Calculated properties

Calculations on interstitial F in amorphous In-Ga-Zn oxide (In:Ga:Zn = 3:2:1) (mean over sites) with HISS + transition-state theory with r2SCAN prefactors (remark: a learned potential made the glass; not checked against measurements; a lower hop is often missed; one hop doesn't show how mobile it is) yield a log₁₀(k/s⁻¹) for the lowest-barrier F hop to another site, q = -1, 100 °C of -1.0, a log₁₀(k/s⁻¹) for the lowest-barrier F hop to another site, q = -1, 250 °C of 3.0 and a log₁₀(k/s⁻¹) for the lowest-barrier F hop to another site, q = -1, 400 °C of 5.3.
With r²SCAN, we obtain for a Zn atom (bonded to 4 O; 2.13 Å from the defect) at an O vacancy (charge +2; the missing O was bonded to 1 In and 2 Zn; nearest metals Zn at 2.1 Å, Zn at 2.1 Å, In at 2.5 Å, In at 3.4 Å and Zn at 3.5 Å) in amorphous In-Zn oxide (In:Zn = 1:1) (remark: not checked against measurements; a learned potential made the glass; without the cell's charged background, about 0.2 eV higher per unit of positive charge; with the core hole its sign may differ) an initial-state Zn 1s core-level binding energy shift relative to the Zn average in the defect-free film of 0.22 eV and a Zn 1s BE shift (initial state only, same atom, defective minus pristine) of 0.51 eV.